Calculated properties

Formula  System  Functional  Remark  Log10 of an upper bound on the high-pressure rate constant in s⁻¹ (200 °C)  Log10 of an upper bound on the high-pressure rate constant in s⁻¹ (300 °C)  Log10 of an upper bound on the high-pressure rate constant in s⁻¹ (400 °C)
gas-phase reaction Rh(allyl)(CO)2 → Rh(allyl)(CO) + CO  -  a collision-limit estimate on ωB97M(2)//PBE0-D3(BJ)  not checked against measurements  -3.3  0.5  3.1
gas-phase reaction Fe(MeCp)2 → Fe(MeCp) + MeCp  -  a collision-limit estimate on ωB97M(2)//PBE0-D3(BJ)  not checked against measurements; far from the other functionals; a ground state's spin is unsure  -46.1  -34.1  -25.7
the gas-phase reaction Ga(NH2)3 → Ga(NH2)2 + NH2  -  a collision-limit estimate on ωB97M(2)//PBE0-D3(BJ)  not checked against measurements  -23.0  -15.8  -10.7
gas-phase reaction NbF4Cl → NbF4 + Cl  -  a collision-limit estimate on r²SCAN-D4//PBE0-D3(BJ)  not checked against measurements  -24.6  -17.3  -12.2
gas-phase reaction Co(CO)2(NO)(py) → Co(CO)2(NO) + pyridine  py: pyridine  a collision-limit estimate on r²SCAN-D4//PBE0-D3(BJ)  not checked against measurements; the program warned about an electronic state  4.6  7.1  8.9
gas-phase reaction Ge(triaz)2 → Ge(triaz) + triaz  triaz: 1,3-diisopropyltriazenido  a collision-limit estimate on PBE0-D3(BJ)  not checked against measurements  -7.4  -2.2  1.3
the gas-phase reaction Ag(dmp) → Ag + dmp  dmp: 3-dimethylaminopropyl  a collision-limit estimate on CCSD(T)//PBE0-D3(BJ)  not checked against measurements  -3.4  0.2  2.8
gas-phase reaction WF(OH)5 → WF(OH)4 + OH  -  a collision-limit estimate on ωB97M(2)//PBE0-D3(BJ)  not checked against measurements  -19.7  -13.2  -8.6
gas-phase reaction AlMe2(dmae) → AlMe2 + dmae  dmae: 2-dimethylaminoethoxo  a collision-limit estimate on PBE0-D3(BJ)  not checked against measurements  -38.4  -28.1  -20.9
gas-phase reaction ReF2 → ReF + F  -  a collision-limit estimate on PBE0-D3(BJ)  not checked against measurements; a ground state's spin is unsure  -44.7  -34.0  -26.5
gas-phase reaction BH2(CF3) → BH(CF3) + H  -  a collision-limit estimate on ωB97M(2)//PBE0-D3(BJ)  not checked against measurements  -32.7  -24.1  -18.0
gas-phase reaction Y(NEtMe)3 → Y(NEtMe)2 + NEtMe  -  a collision-limit estimate on ωB97M-V//PBE0-D3(BJ)  not checked against measurements  -18.2  -11.4  -6.6